Calculated properties

crystal	symmetry	method	density of states within about 0.2 eV of the Fermi energy [states/eV per atom]	spin polarization ratio near the Fermi energy [%]	largest local spin magnetic moment μ<sub>spin</sub> [μ_B]
orthorhombic Fe<sub>3</sub>Ni<sub>3</sub>AlSb	Amm2, #38	DFT (PBE)	0.774	-29.21	2.029